Calculated properties

tetragonal Ga2HfSc (P4/mmm)
functional: r²SCAN
first-neighbor distance r(Hf–Ga): 2.92 Å
first-neighbor distance r(Sc–Ga): 2.94 Å